Relaxed structures from a DFT study of the gas-phase protolysis WOF4 + PH3 → WO(PH2)F3 + HF

They can include metastable forms and fragments. Learned potentials proposed many of the starting structures.

A free molecule (3 F, 2 H, 1 O, 1 P and 1 W atoms, singlet), relaxed in ωB97X-D3(BJ):
8
pbc="F F F"
W -0.122 0.057 0.811
F -1.432 -0.097 2.129
F -0.805 1.732 0.403
F -0.019 -1.794 0.769
O 1.443 0.451 1.249
P -0.289 -0.235 -1.639
H 0.384 0.966 -1.967
H 0.841 -1.081 -1.754

The reactants' complex (4 F, 3 H, 1 O, 1 P and 1 W atoms, singlet), relaxed in ωB97X-D3(BJ):
10
pbc="F F F"
W -0.397 -0.681 1.06
F 1.462 -0.791 1.188
F -2.049 -0.193 0.349
F -0.32 -2.026 -0.228
F -0.273 1.042 1.764
O -0.865 -1.551 2.41
P 0.45 0.792 -1.233
H -0.51 1.343 -2.105
H 1.256 0.13 -2.18
H 1.246 1.936 -1.026
